Computed values

1. MgHgGeS4 (I-4), (001) surface: r2SCAN ionization potential (semilocal DFT) 7.07 eV, electron affinity χ from a semilocal functional 5.04 eV
2. Ge4O12ThZn2 (R-3, no. 148): HSE06 calculated lowest direct bandgap 5.33 eV, theoretical density 6.81 g cm⁻³
3. TiN/(AlN)_11/GaN structure at ε = +0% with In in atomic plane 5 of the channel: our DFT code (PBE) (remark: planes in order from the GaN) sheet density 24.0 10¹²/cm², minimum nitride-plane buckling 0.58 Å, depth of the two-dimensional electron system (2DES) 9.88 Å
4. BrClHf (P-3m1, no. 164): r2SCAN high-frequency dielectric constant ε∞ (r2SCAN) 8.76
5. beta-LiPb (Pm-3m, no. 221): r2SCAN ΔHf -0.32 eV atom⁻¹; vs expt.: formation enthalpy -61.2 kJ/mol (β-brass type, 298 K)
6. SSeZr (C2/m, no. 12): r²SCAN+rVV10 volume 29.8 Å³/atom
7. YAgTe2 (P212121): HSE06 calculated energy gap 1.30 eV
8. Ba2CaPd2 (R-3, no. 148): r2SCAN volume 32.3 Å³/atom
9. BaHfO9Si3 (P-6c2, no. 188): DD-r²SCANH with spin-orbit coupling calculated energy gap 8.43 eV
10. F6Hg3O2Si (P-3m1, no. 164): HSE06+D3 net spin moment 0.00 Bohr magnetons per atom
11. Ga-doped Ge (10^16.1 cm⁻³) grown at 700 °C: VASP (PBEsol with hybrid band edges) (remark: an upper limit) log10 of the compensating charge concentration in cm⁻³ 12
12. B2CIr2Pa (I4/mmm, no. 139): r2SCAN theoretical density 14.38 g cm⁻³, energy relative to competing phases -34 meV atom⁻¹, cohesive energy per atom 7.42 eV atom⁻¹, electronic density of states at the Fermi level N(EF) 0.49 per eV per atom